ZnCd3S4 [P-43m] by PBE0-1/3 => computed bandgap 3.58 eV
ZnBeS2 [Cm] by HSE06 => computed bandgap 4.10 eV
NaLa2CsTe4 [P2/m] by GW (G₀W₀@PBE) => computed bandgap 2.30 eV
Cd5MgS2Te4 [P3m1] by HSE06 => computed bandgap 1.07 eV
CdZnLa2Cs2Te6 [Amm2] by DD-r2SCANH => computed bandgap 2.96 eV
NbSr2O4 [I4/mmm], at 5 GPa by HISS => computed bandgap 0.00 eV
PtIrNb6 [Pm-3] by LDA => computed bandgap 0.00 eV
CuAl2W [P4/mmm] by HSE06 => computed bandgap 0.00 eV
VTi2B6 [P6/mmm] by LDA => computed bandgap 0.00 eV
VPO5 [P4/nmm] by HSE06+D3 => computed bandgap 3.07 eV
RhCo4 [I4/m], -1% biaxial strain in the (001) plane by HSE06 => computed bandgap 0.00 eV
CuI [Cmme] by rVV10 => computed bandgap 1.46 eV [experimental value: CuI (cubic (Td)): band gap 3.12 eV (single crystal, direct)]